We ran PBEsol on r2SCAN geometries on Sn interstitial in a-TiB2 (relaxation started from the biggest holes in the network, averaged over sites) (remark: the same calculation in r2SCAN missed its lab check; a learned potential made the glass; an estimate, as the glass settled further at some sites; the glass settled further at some sites; single hops understate the barrier to diffusion) and found that its E_sol(TS) of the lowest-barrier hop, ref. bulk Sn is 4.38 eV.
We ran RPBE on r2SCAN geometries on Au interstitial in a-Ta50C25N25 (relaxation started from the biggest holes in the network, averaged over sites) (remark: the same calculation in r2SCAN missed its lab check; a learned potential made the glass; other atoms move most in some hops; an estimate, as the glass settled further at some sites; single hops understate the barrier to diffusion) and found that its E_sol(TS) of the lowest-barrier hop, ref. bulk Au is 3.49 eV.
We ran PBEsol on r2SCAN geometries on Y interstitial in a-Ru80P20 (relaxation started from the biggest holes in the network, averaged over sites) (remark: not checked against measurements; a learned potential made the glass; some hops end in hardly any well) and found that its E_sol(TS) of the lowest-barrier hop, ref. bulk Y is 1.57 eV.
We ran RPBE on r2SCAN geometries on Mg interstitial in a-Ru80P20 (relaxation started from the biggest holes in the network, averaged over sites) (remark: not checked against measurements; a learned potential made the glass; other atoms move most in some hops; some hops end in hardly any well) and found that its E_sol(TS) of the lowest-barrier hop, ref. bulk Mg is 1.72 eV.
When Si interstitial in a-Ni50Ta50 (relaxation started from the biggest holes in the network, averaged over sites) is calculated with RPBE on r2SCAN geometries (remark: not checked against measurements; a learned potential made the glass; other atoms move most in some hops), the E_sol(TS) of the lowest-barrier hop, ref. bulk Si is 0.39 eV.
When an extra V atom in amorphous Ru50Zr50 (relaxed from the largest voids, mean over sites) is calculated with PBEsol on r2SCAN geometries (remark: not checked against measurements; a learned potential made the glass; some hops end in hardly any well), the E_sol(TS) of the lowest-barrier hop, ref. bulk V is 1.41 eV.
We ran RPBE on r2SCAN geometries on Zn interstitial in a-NbN (relaxation started from the biggest holes in the network, averaged over sites) (remark: the same calculation in r2SCAN missed its lab check; a learned potential made the glass; other atoms move most in some hops; an estimate, as the glass settled further at some sites; single hops understate the barrier to diffusion) and found that its E_sol(TS) of the lowest-barrier hop, ref. bulk Zn is 2.64 eV.
When Ta interstitial in a-Ta50Si20N30 (relaxation started from the biggest holes in the network, averaged over sites) is calculated with PBEsol on r2SCAN geometries (remark: the same calculation in r2SCAN missed its lab check; a learned potential made the glass; other atoms move most in some hops; some hops don't start from their lowest state; an estimate, as the glass settled further at some sites; single hops understate the barrier to diffusion), the E_sol(TS) of the lowest-barrier hop, ref. bulk Ta is 1.90 eV.
We ran PBEsol on r2SCAN geometries on an extra Bi atom in amorphous W2C (relaxed from the largest voids, mean over sites) (remark: the same calculation in r2SCAN missed its lab check; a learned potential made the glass; an estimate, as the glass settled further at some sites; other atoms move most in some hops; single hops understate the barrier to diffusion) and found that its E_sol(TS) of the lowest-barrier hop, ref. bulk Bi is 5.94 eV.
We ran r²SCAN on Zr interstitial in a-W2C (relaxation started from the biggest holes in the network, averaged over sites) (remark: this method missed its lab check; a learned potential made the glass; a lower path may be missing; an estimate, as the glass settled further at some sites; other atoms move most in some hops; single hops understate the barrier to diffusion) and found that its E_sol(TS) of the lowest-barrier hop, ref. bulk Zr is 2.72 eV.
When Cu interstitial in a-Ta36Si14N50 (relaxation started from the biggest holes in the network, averaged over sites) is calculated with RPBE on r2SCAN geometries (remark: the same calculation in r2SCAN missed its lab check; a learned potential made the glass; other atoms move most in some hops; some hops end in hardly any well; the glass settled further at some sites; an estimate, as the glass settled further at some sites; single hops understate the barrier to diffusion), the E_sol(TS) of the lowest-barrier hop, ref. bulk Cu is 1.77 eV.
When Ru interstitial in a-Ta50N32O18 (relaxation started from the biggest holes in the network, averaged over sites) is calculated with r²SCAN (remark: this method missed its lab check; a learned potential made the glass; an estimate, as the glass settled further at some sites; other atoms move most in some hops; the glass settled further at some sites; single hops understate the barrier to diffusion), the E_sol(TS) of the lowest-barrier hop, ref. bulk Ru is 2.39 eV.